DFT results

* β-Si3N4(0001) (6.0 NH2/nm², 6.0 NH/nm²), Ru atom (in a molecule with no bond to the surface; bonded to 10 C) of intact adsorbed (2,4-dimethylpentadienyl)(ethylcyclopentadienyl)ruthenium, coverage 0.67 × 10¹⁴ cm⁻²: PBEsol ΔSCF on r²SCAN+rVV10 geometries (remark: not checked against measurements; less sure for a transition metal in a compound) core-level Ru 3d5/2 binding-energy shift (relative to Ru bonded to 10 C in gaseous Ru(EtCp)(dmpd)) -0.63 eV
* α-cristobalite SiO2(101) with 4.9 Q³ silanols/nm², Ru atom (in a molecule with no bond to the surface; bonded to 8 C) of intact adsorbed RuCpEt(CO)2, coverage 0.61 × 10¹⁴ cm⁻²: PBEsol ΔSCF on r²SCAN+rVV10 geometries (remark: not checked against measurements; less sure for a transition metal in a compound) core-level Ru 3d5/2 binding-energy shift (relative to Ru bonded to 8 C in gaseous RuCpEt(CO)2) 0.26 eV